{"compound": "tetragonal MnRuNiGa", "space_group": "#119", "method": "HSE06", "net magnetic moment [μB/atom]": 1.11}
{"compound": "trigonal SrAlSi2", "space_group": "#164", "method": "MS2", "remark": "doubtful", "density of states within about 0.2 eV of the Fermi level [states/eV per atom]": 0.164}
{"compound": "hexagonal LaYO3 (lanthanum yttriate)", "space_group": "#187", "method": "SOGGA", "formation energy [eV/atom]": -3.28}
{"compound": "hexagonal Ta4GaInC2", "space_group": "#187", "method": "WC", "remark": "doubtful: it includes the strain energy of another functional's geometry", "formation energy [eV/atom]": -0.52}
{"compound": "rhombohedral In5B2AsSb6", "space_group": "#160", "method": "r2SCAN", "formation energy [eV/atom]": 0.11}
{"compound": "triclinic MoN2F4", "space_group": "#2", "method": "rMS-RPBEl", "net magnetic moment [μB/atom]": 0.29}
{"compound": "monoclinic Mg6TeS5", "space_group": "#8", "method": "rVV10", "density [g/cm³]": 2.341, "mean distance to the nearest neighbour [Å]": 2.469, "lattice constant a [Å]": 7.371, "lattice constant b [Å]": 12.70, "lattice constant c [Å]": 7.057, "β of the conventional cell [°]": 111.3}
{"compound": "triclinic Zn3CdSSe2Te", "space_group": "#1", "system": "uniaxial strain ε = +1.6% along [001]", "method": "r2SCAN", "energy relative to the unstrained cell [meV/atom]": 1.340, "uniaxial stress, positive in tension [GPa]": 1.095}
{"compound": "orthorhombic K4SiGeAs4", "space_group": "#23", "method": "PBEsol", "remark": "doubtful", "mean electronic relative permittivity": 6.933, "long-wavelength refractive index (mean over directions)": 2.633}
{"compound": "B3 beryllium telluride", "system": "uniaxial strain ε = +1.5% along [001]", "method": "r2SCAN", "density [g/cm³]": 4.963, "mean distance to the nearest neighbour [Å]": 2.458, "shortest distance from Be to its first shell of neighbours [Å]": 2.458, "longest distance from Be to its first shell of neighbours [Å]": 2.458, "mean transverse strain [%]": -0.401, "observed": "unstrained BeTe (zincblende, F-43m): density = 5.09 g/cm³ (calculated density)"}
{"compound": "VTi2W3", "space_group": "P4/mmm", "method": "MACE-MPA-0 (machine-learned potential)", "formation energy [eV/atom]": 0.03}
{"compound": "trigonal Sn3ZrSe8", "space_group": "#164", "method": "LDA", "computed smallest direct gap [eV]": 0.787}
{"compound": "monoclinic Ge6Se2Te3S", "space_group": "#5", "method": "TASK", "remark": "doubtful", "hole mass (harmonic mean over directions) [m_e]": 0.060}
{"compound": "orthorhombic ordered NbAs0.25P0.75", "space_group": "#25", "system": "biaxially strained by -1.5% in the (001) plane", "method": "PBEsol", "computed band gap [eV]": 0.00}
{"compound": "rhombohedral Hf2NbMo3", "space_group": "#166", "method": "LDA", "formation energy [eV/atom]": -0.12}
{"compound": "rhombohedral Y2IrNi3", "space_group": "#166", "system": "using the Sc2IrNi3 cell parameters", "method": "LDA (VWN)", "density of states within about 0.2 eV of the Fermi level [states/eV per atom]": 0.832}